HSE06 hybrid DFT gives the neutral point defect v_Rh in Sr3Rh2Cu (#167) (24-atom supercell) a density of electronic states g(E) within roughly 0.4 eV on either side of the Fermi level of 0.372 states/eV per atom.
HSE06 hybrid DFT predicts that the point defect S_F in PtAgF6 (#148) (1/24 substitution) has a density of electronic states g(E) within roughly 0.4 eV on either side of the Fermi level of 0.399 states/eV per atom.
r²SCAN+rVV10 gives the neutral point defect v_Ni (site 2 of 3) in TiNi7 (#187) (24-atom supercell) a density of electronic states g(E) within roughly 0.4 eV on either side of the Fermi level of 1.075 states/eV per atom, a spin polarization P close to the Fermi level of -54.95 %, a total magnetic moment per cell of 7.002 Bohr magnetons and a largest local magnetic moment (spin contribution) of 0.725 Bohr magnetons.
HSE06 hybrid DFT predicts that In substituting for Ag (6-fold site) in Zr3Ag3S8 (R-3m) (1 in 6) has a density of electronic states g(E) within roughly 0.4 eV on either side of the Fermi level of 0.003 states/eV per atom.
optB88-vdW predicts that the point defect In_Ga (12-fold site) in LaRhGa5 (#123) (1/20 substitution) has a density of electronic states g(E) within roughly 0.4 eV on either side of the Fermi level of 0.340 states/eV per atom.
optB86b-vdW predicts that Al substituting for Co in C15 TiCo2 (Fd-3m) (1 in 16) has a density of electronic states g(E) within roughly 0.4 eV on either side of the Fermi level of 1.397 states/eV per atom.
HSE06 hybrid DFT gives Nb2MoN3 (#187) a density of electronic states g(E) within roughly 0.4 eV on either side of the Fermi level of 0.310 states/eV per atom.
DFT-LDA predicts that Pb substituting for Ga in WCr4Ga (F-43m) (1 in 4) has a density of electronic states g(E) within roughly 0.4 eV on either side of the Fermi level of 0.848 states/eV per atom.
HSE06 hybrid DFT gives the neutral point defect Ni_i in La2Ni3Zn5 (#115) (30-atom supercell) a density of electronic states g(E) within roughly 0.4 eV on either side of the Fermi level of 0.414 states/eV per atom.
r2SCAN meta-GGA predicts that the neutral point defect v_In in Au3In4 (#220) (28-atom supercell) (remark: doubtful) has a density of electronic states g(E) within roughly 0.4 eV on either side of the Fermi level of 0.309 states/eV per atom.
DFT (PBEsol) gives CoNiP (#129) a density of electronic states g(E) within roughly 0.4 eV on either side of the Fermi level of 0.405 states/eV per atom.
HSE06 hybrid DFT gives Ca2IrPd3Ga4 (#21) a density of electronic states g(E) within roughly 0.4 eV on either side of the Fermi level of 0.337 states/eV per atom.
DFT (PBEsol) predicts that the neutral point defect Zr_Mg in Mg2Zr3Pd3 (#193) (32-atom supercell) has a density of electronic states g(E) within roughly 0.4 eV on either side of the Fermi level of 0.877 states/eV per atom.
r²SCAN+rVV10 predicts that Cu substituting for Co (site 5 of 6) in Co6PdNi (P3m1) (16.7% Cu) has a density of electronic states g(E) within roughly 0.4 eV on either side of the Fermi level of 0.789 states/eV per atom, a spin polarization P close to the Fermi level of -63.77 %, a total magnetic moment per cell of 10.25 Bohr magnetons and a largest local magnetic moment (spin contribution) of 2.061 Bohr magnetons.
mBEEF gives VPtGa (#63) a density of electronic states g(E) within roughly 0.4 eV on either side of the Fermi level of 0.569 states/eV per atom and a largest local magnetic moment (spin contribution) of 2.076 Bohr magnetons.
vdW-DF-cx gives the neutral point defect v_Cr in CrCo2Zn2 (#139) (25-atom supercell) a density of electronic states g(E) within roughly 0.4 eV on either side of the Fermi level of 0.850 states/eV per atom.
DFT (PBEsol) gives a neutral Pt vacancy (next to 4 Co, 3 Fe and 5 Pt) in FeCoPt2 (Cm) (36-atom cell) a density of electronic states g(E) within roughly 0.4 eV on either side of the Fermi level of 1.018 states/eV per atom, a spin polarization P close to the Fermi level of -47.99 %, a total magnetic moment per cell of 49.03 Bohr magnetons and a largest local magnetic moment (spin contribution) of 2.982 Bohr magnetons.
r²SCAN+rVV10 gives the neutral point defect v_W (next to 12 Co, 1 Nb and 3 Ta) in TaNbW2Co8 (#156) (36-atom supercell) a density of electronic states g(E) within roughly 0.4 eV on either side of the Fermi level of 1.024 states/eV per atom, a spin polarization P close to the Fermi level of -31.07 %, a total magnetic moment per cell of 39.27 Bohr magnetons and a largest local magnetic moment (spin contribution) of 1.708 Bohr magnetons.
LAK gives the point defect Bi_Ta in Cs2TaClBr5 (#107) (1/4 substitution) a density of electronic states g(E) within roughly 0.4 eV on either side of the Fermi level of 0.609 states/eV per atom.
OFR2 gives LaPd2Al3 (#191) a density of electronic states g(E) within roughly 0.4 eV on either side of the Fermi level of 0.484 states/eV per atom.
HSE06 hybrid DFT gives the neutral point defect v_Hf in Hf2PdAl3 (#194) (36-atom supercell) a density of electronic states g(E) within roughly 0.4 eV on either side of the Fermi level of 0.580 states/eV per atom.
DFT-LDA predicts that Mg4FeRh5 (#123) has a density of electronic states g(E) within roughly 0.4 eV on either side of the Fermi level of 0.751 states/eV per atom, a spin polarization P close to the Fermi level of 3.91 % and a largest local magnetic moment (spin contribution) of 3.017 Bohr magnetons.
HSE06 hybrid DFT gives MnAlB (#10) a density of electronic states g(E) within roughly 0.4 eV on either side of the Fermi level of 0.128 states/eV per atom.
r²SCAN+D3(BJ)+SOC gives Mg2Ag3In (Cmmm) a density of electronic states g(E) within roughly 0.4 eV on either side of the Fermi level of 0.235 states/eV per atom.